[r2SCAN+D4] AgZn4(001) slab in C2/m, film thickness 11.6 Å: density of states within about 0.2 eV of the Fermi level = 0.251 states/eV per atom
[rMS-RPBEl] TiCoGa2, (001)-oriented film, thickness: approx. 9 Å, indexing: ordered cell, substitution: In for outermost Ga: density of states within about 0.2 eV of the Fermi level = 0.437 states/eV per atom
[DFT-HSE06] Fe2Pd8Au, (001)-oriented film, thickness: approx. 12 Å, indexing: ordered cell, substitution: Cu for outermost Pd (remark: doubtful: the cells may be in different spin or electronic states, so their differences needn't come from the stated change): density of states within about 0.2 eV of the Fermi level = 0.296 states/eV per atom, spin polarisation near the Fermi level = -33.71 %, largest spin moment on one atom = 3.816 μB
[DFT-r2SCAN] LaPdSi(11-20) slab in P63/mmc, film thickness 4.2 Å: density of states within about 0.2 eV of the Fermi level = 1.092 states/eV per atom